Formula & System & Method & Remark & IR band intensity per simulation cell (electric field along the surface normal) [km/mol] \\
\hline
amorphous SiO$_{2}$ with 4.1 OH/nm² & band of the antisymmetric deformation of CH3 bonded to N (mixed with the umbrella of CH3 bonded to N; 8 modes per cell) at the reacting site before the step O-H* + O-Hf(C5H5)(NMe2)2* → (O)2Hf(C5H5)(NMe2)* + HNMe2 (earlier: HfCp(NMe2)3 binds at O-H and loses NMe2 as HNMe2), 1.5 nm² cell & rev-vdW-DF2 & not checked against measurements; one small patch, and a learned potential made the glass & 13 \\
otherwise H-passivated Si(001)-(2×1) surface & band of the bend of GeH bonded to Cl and two Si (the higher in wavenumber of 2 such; one mode per cell) at the reacting site before the step Cl* + H* → HCl(g) (with one atom from each of two neighbouring top atoms that aren't dimerised (GeH-Cl and GeH-H); each site atom also has an outer H), 2.4 nm² cell & r2SCAN+rVV10 & not checked against measurements; this method's intensities are noisy on Si and Ge, and weak ones by twofold or more & 7.5 \\